| formula | case | theory | remark | zero-point correction to the reaction energy (from the separated reactants to the product) [eV] |
|---|---|---|---|---|
| uncovered (0001) surface of beta-phase Si3N4 | etch step F2(g) → 2 F (each on 1 Si) (F2 breaking its F-F bond), 1.50 nm² slab model | r2SCAN+rVV10 | the surface is metastable, as it has a lower form | 0.07 |